{"compound": "MnInAl", "space_group": "Fmmm", "system": "-1.6% biaxial strain in the (010) plane", "method": "PET-OMat-S (machine-learned potential)", "E_strained − E_unstrained [meV atom⁻¹]": 6.495, "direction-averaged in-plane stress σip (positive for tension) [GPa]": -3.402}
{"compound": "AsI₃", "space_group": "P6₃, hexagonal", "method": "rev-vdW-DF2", "lowest optical phonon frequency at Γ (imaginary shown as negative) [cm⁻¹]": 37.80}
{"compound": "W₂O₃Se₃", "space_group": "Cmmm, orthorhombic", "method": "PBEsol", "calculated density [g/cm³]": 6.667, "average nearest-neighbor distance [Å]": 2.111, "unit cell dimension a [Å]": 8.729, "b-axis length [Å]": 9.849, "unit-cell parameter c [Å]": 3.781, "average Se-site bond length (2 nearest neighbors) [Å]": 2.478}
{"compound": "FePt4Co3", "space_group": "P-4m2", "system": "+0.75% biaxial strain in the (001) plane", "method": "MACE-MPA-0 (machine-learned potential)", "E_strained − E_unstrained [meV atom⁻¹]": 1.372, "direction-averaged in-plane stress σip (positive for tension) [GPa]": 2.099}
{"compound": "L12 PtCu₃", "method": "rev-vdW-DF2", "K0 [GPa]": 178}
{"compound": "HfZrTiSe6", "system": "sheet, +2.4% biaxial strain in its plane", "method": "PBEsol", "theoretical minimum vertical band gap [eV]": 0.236}
{"compound": "ZnTe", "space_group": "P6₃/mmc, hexagonal", "system": "keeping the MnTe lattice", "method": "PBE", "N(E) within ~0.2 eV of EF [states/eV per atom]": 0.275, "mean magnitude of the group velocity on the Fermi surface [10⁵ m/s]": 5.026}
{"compound": "ZrN", "space_group": "P6₃/mmc, hexagonal", "system": "uniaxial strain ∥ [0001]: -1%", "method": "SevenNet-0 (machine-learned potential)", "E_strained − E_unstrained [meV atom⁻¹]": 1.661, "σ (uniaxial, tension positive) [GPa]": -4.194}